Computed values

LDA gives the (010) facet of orthorhombic PdAu4Al in Amm2 (4.0-Å-thick slab) (remark: doubtful) an electronic density of states near the Fermi level (within about 0.2 eV) of 0.442 states/eV per atom.
PBEsol predicts that rhombohedral Mg4YCu2 in R-3m has an electronic density of states near the Fermi level (within about 0.2 eV) of 0.328 states/eV per atom, an isotropic shear modulus μ (Hill approximation) of 29.59 GPa, a VRH-averaged elastic modulus E of 75.46 GPa, an elastic constant C11 of 99.87 GPa, an elastic constant C12 of 21.53 GPa and an elastic constant C13 of 38.58 GPa.
r²SCAN+D3(BJ) gives the (010) facet of monoclinic CsRbO2Cl in Cm (4.9-Å-thick slab) an electronic density of states near the Fermi level (within about 0.2 eV) of 2.049 states/eV per atom.
MVS gives tetragonal SmScSi in I4/mmm an electronic density of states near the Fermi level (within about 0.2 eV) of 1.903 states/eV per atom, a near-EF spin polarization of 86.86 % and a maximum atom-resolved spin moment of 5.417 μ_B.
v2-sregTM gives the (311) facet of fcc Ir in Fm-3m (10.4-Å-thick slab) an electronic density of states near the Fermi level (within about 0.2 eV) of 1.138 states/eV per atom.
HSE06 predicts that the (101) facet of tetragonal La4YSn3 in I4/mcm (13.9-Å-thick slab) has an electronic density of states near the Fermi level (within about 0.2 eV) of 0.855 states/eV per atom.
PBEsol predicts that the (100) facet of tetragonal TaVSi in P4/nmm (8.8-Å-thick slab) has an electronic density of states near the Fermi level (within about 0.2 eV) of 0.783 states/eV per atom.
r²SCAN+SOC gives the (11-20) facet of rhombohedral La2Zr3Zn2 in R3m (10.2-Å-thick slab) an electronic density of states near the Fermi level (within about 0.2 eV) of 1.073 states/eV per atom.
PBEsol predicts that a (001) thin film of TaNb11 (about 15 Å thick, with titanium in place of the outermost niobium) has an electronic density of states near the Fermi level (within about 0.2 eV) of 1.372 states/eV per atom.
PBEsol gives the (100) facet of tetragonal LaCu2P2 in P4/nmm (6.3-Å-thick slab) an electronic density of states near the Fermi level (within about 0.2 eV) of 0.410 states/eV per atom.
PBEsol predicts that a (100) thin film of MgYAl4 (~9 Å slab cut parallel to {11-20} of the hexagonal parent structure, with Ag occupying the outermost Mg sites) has an electronic density of states near the Fermi level (within about 0.2 eV) of 0.529 states/eV per atom.
mBEEF gives the (110) surface of WMoAl2 in P4mm (9.1 Å film) an electronic density of states near the Fermi level (within about 0.2 eV) of 0.455 states/eV per atom.
PBEsol predicts that the (11-20) surface of Nb4SnC2S in P-6m2 (8.1 Å film) has an electronic density of states near the Fermi level (within about 0.2 eV) of 0.686 states/eV per atom.
LDA predicts that a (10-10) thin film of Mg5Bi (~8 Å slab cut parallel to {11-20} of the hexagonal parent structure, with In occupying the outermost Mg sites) (remark: doubtful) has an electronic density of states near the Fermi level (within about 0.2 eV) of 0.386 states/eV per atom.
HISS gives Sc2CoAl4Ge2 in I4/mmm an electronic density of states near the Fermi level (within about 0.2 eV) of 0.181 states/eV per atom.
HSE06 predicts that the (101) surface of TiNb4Ge3 in I4/mcm (9.0 Å film) has an electronic density of states near the Fermi level (within about 0.2 eV) of 0.412 states/eV per atom.
r2SCAN predicts that the (110) facet of tetragonal Ru4CuAl5 in P4/mmm (8.5-Å-thick slab) has an electronic density of states near the Fermi level (within about 0.2 eV) of 0.630 states/eV per atom.
PBEsol gives the (10-10) facet of hexagonal Ti2TaCu6 in P6/mmm (12.6-Å-thick slab) an electronic density of states near the Fermi level (within about 0.2 eV) of 0.923 states/eV per atom.
PBEsol predicts that trigonal In2GaAs2Sb in P-3m1 has an electronic density of states near the Fermi level (within about 0.2 eV) of 0.467 states/eV per atom, an isotropic shear modulus μ (Hill approximation) of 25.03 GPa, a VRH-averaged elastic modulus E of 66.78 GPa, an elastic constant C11 of 96.90 GPa, an elastic constant C12 of 49.49 GPa and an elastic constant C13 of 54.51 GPa.
HSE06 gives the (100) surface of NiAg2Zn5 in I4/mmm (6.0 Å film) (remark: doubtful) an electronic density of states near the Fermi level (within about 0.2 eV) of 0.309 states/eV per atom.
PBEsol predicts that the (100) facet of orthorhombic LaYbO3 in Pnma (9.0-Å-thick slab) has an electronic density of states near the Fermi level (within about 0.2 eV) of 2.719 states/eV per atom.
LDA gives the (100) facet of tetragonal MoPtNi2 in I4/mmm (9.3-Å-thick slab) an electronic density of states near the Fermi level (within about 0.2 eV) of 0.998 states/eV per atom.
r²SCAN+D3(BJ) gives the (111) surface of L12 ZrPt3 in Pm-3m (6.9 Å film) an electronic density of states near the Fermi level (within about 0.2 eV) of 0.615 states/eV per atom.
HLE17 predicts that orthorhombic NdTe3 in Cmcm has an electronic density of states near the Fermi level (within about 0.2 eV) of 0.999 states/eV per atom, a near-EF spin polarization of 42.27 % and a maximum atom-resolved spin moment of 3.293 μ_B.